{"compound": "SnPb3", "space_group": "I-42d", "method": "DFT (r2SCAN)", "remark": "doubtful: the cell and its end members may not have kept one structure", "ΔH_mix from the I41/amd end members Sn and Pb [meV per atom]": 3.083}
{"compound": "tetragonal SnPb", "space_group": "I-4m2", "method": "hybrid DFT (HSE06)", "ΔH_mix from the I41/amd end members Sn and Pb [meV per atom]": 28.66}